Calculated properties

Calculations on a Zn atom (bonded to 4 O at 1.93 to 2.08 Å) in a-In–Ga–Zn–O with cation ratio In:Ga:Zn = 2:3:1 (defect-free, quenched sample 5) with r2SCAN with semicore states (remark: such values missed their lab check; a learned potential made the glass; the sign means little, as η is near 1) yield a ⁶⁷Zn NQCC (C_Q) of 17.2 MHz.

Calculations on a Zn atom (bonded to 4 O; 2.45 Å from the defect) at interstitial H (charge -1; as a hydroxyl; nearest metals In at 2.4 Å, Zn at 2.4 Å, In at 2.5 Å, Ga at 2.6 Å and In at 3.1 Å) in a-In–Ga–Zn–O with cation ratio In:Ga:Zn = 3:2:1 with r2SCAN (remark: such values missed their lab check; a learned potential made the glass; metals trap two of the electrons, and in HSE06 such forms are almost never as stable as charge +1) yield a ⁶⁷Zn NQCC (C_Q) of -22.8 MHz and an EFG tensor asymmetry of 0.81.